Calculated properties

MACE-MPA-0 (machine-learned potential) run on MgCa2Sr2Ba in I-4m2 finished: average volume per atom = 46.0 A^3/atom
DFT (r2SCAN) run on AlIr2Mg2 in Immm finished: average volume per atom = 16.8 A^3/atom
r²SCAN+D3(BJ) run on AgH2N in P-421m finished: average volume per atom = 9.1 A^3/atom
PET-OMat-S (machine-learned potential) run on InRh4ZrMg2 in P4/mmm finished: average volume per atom = 16.2 A^3/atom
hybrid DFT (HSE06) run on BiVZr in I4/mmm finished: average volume per atom = 21.8 A^3/atom
r²SCAN+D3(BJ) run on ordered ZrS0.5Se0.5Te in P3m1, -1% uniaxial strain along [11-20] finished: average volume per atom = 27.4 A^3/atom
DFT-LDA run on In3PdRh2Mg3 in P-62m finished: average volume per atom = 16.9 A^3/atom
vdW-DF3-opt1 run on MoZr5Si4 in P4/m finished: average volume per atom = 17.6 A^3/atom